First-principles data

crystal; space group; case; functional; remark; result
monoclinic La₈As₂PNS₃; C2/m; -; GGA-PBEsol; -; formation energy from the elements -1.67 eV/atom
rhombohedral KO₃I; R3m; (11-20)-oriented surface, film thickness 12.3 Å; r²SCAN; -; "⟨dNN⟩ 2.000 Å; slab thickness between the outermost nuclei 11.07 Å; shortest interatomic distance 1.799 Å"
orthorhombic SiGe; Pmma; (100)-oriented surface, d_slab = 7.8 Å, hydrogen termination; SCAN+rVV10; -; computed lowest direct bandgap 1.315 eV
Ti4WMn5; P4/mmm; (110) surface, 8.3 Å film; GGA-PBEsol; -; "⟨dNN⟩ 2.483 Å; slab thickness between the outermost nuclei 6.359 Å; shortest interatomic distance 2.425 Å"
monoclinic GaAlP₂; C2/m; -; GGA-PBEsol; -; V/N 20.6 Å3/atom
Ta2O5; Pmmn; -; HSE; -; "a-axis length 3.834 Å; b 12.98 Å; c 3.871 Å"
NaMnSi2O6; C2/c; -; HLE16; -; highest spin magnetic moment among all atomic sites 4.080 μB
rhombohedral MgSnSi₂O₆; R3; 2D sheet, 1-layer slab; r²SCAN+D3(BJ); doubtful; electron affinity (EA) 0.58 eV
tetragonal Sr₆Sb₃O₂; I4/mmm; (101)-oriented surface, film thickness 4.9 Å; HISS; -; workfunction 3.19 eV
GaAlS2Se; Cm; (010) surface, 11.2 Å film; r²SCAN+rVV10; -; computed E_gap 2.33 eV
hexagonal CsRbNaAs; P6₃mc; -; GGA-PBEsol; -; bulk modulus B 13 GPa
Al; -; substitutional Ta, 1.85% Ta-doped; r²SCAN; doubtful: the k-mesh, or the interpolation on it, may be too coarse; mean density of states in a window of roughly ±0.4 eV centred on EF 0.347 states/eV per atom